HSE06@PBE run on InAl3P2As2 [#25], at 1 GPa finished: computed lowest direct band-gap energy E_dir = 2.022 eV
GFN1-xTB (tight binding) run on Sn3Si4Ge7 [#160], +0.5% biaxial strain in the (0001) plane finished: strain energy = 0.459 meV/atom, mean in-plane stress σ∥ (positive = tensile) = 0.619 GPa
PET-OMat-S (machine-learned potential) run on rhombohedral Sb [#166] finished: second-order elastic constant C44 = 23.43 GPa; vs experiment: C44 39.6 GPa (trigonal, single crystal, 298 K)
SevenNet-0 (machine-learned potential) run on Tl2Al2SO3 [#166] finished: volume = 20.0 Å3/atom
PBEsol run on GeO2 [#181], on the lattice of TiO2 finished: mean nearest-neighbour distance = 1.804 angstrom, mean bond length between the Ge site and its 4 nearest neighbours = 1.804 angstrom
AM05 run on hawleyite (CdS), -1% uniaxial strain along [111] finished: strain energy = 0.513 meV/atom, σ_uniaxial (tensile > 0) = -0.651 GPa
PBE run on Zr6CN5 [#12], +1.5% biaxial strain in the (010) plane finished: longest C–neighbour distance in the first coordination sphere = 2.322 angstrom, strain component in the direction normal to (010) = -0.577 %
PBE+D3(BJ) run on Cd2ZnI6 [#164] finished: lowest zone-centre optic mode frequency (negative when imaginary) = 13.73 cm⁻¹
RPBE run on NiFe2 [#225] (remark: without LO-TO splitting) finished: top zone-centre optical mode = 300 cm⁻¹
optB88-vdW run on TiSSe [#156] finished: formation energy = -1.41 eV atom⁻¹
PBEsol run on SnSi3 [R3m], +1.5% biaxial strain in the (0001) plane finished: volume = 23.9 Å3/atom
r2SCAN+SOC run on InAlC [#216] (remark: without LO-TO splitting) finished: top zone-centre optical mode = 216 cm⁻¹
PBEsol run on SiGe [#186], -1.5% biaxial strain in the (0001) plane finished: lowest zone-centre optic mode frequency (negative when imaginary) = 50.65 cm⁻¹
PET-OMat-S (machine-learned potential) run on TiV2NbO8 [#65], -1.5% biaxial strain in the (001) plane, other dimensions held finished: strain energy = 6.687 meV/atom, mean in-plane stress σ∥ (positive = tensile) = -6.570 GPa
PET-OMAD-S (machine-learned potential) run on Hf2ZrCN2 [#44], -1% biaxial strain in the (001) plane finished: volume = 11.6 Å3/atom
PBEsol run on Mo4InSe8 [#216] finished: volume = 20.7 Å3/atom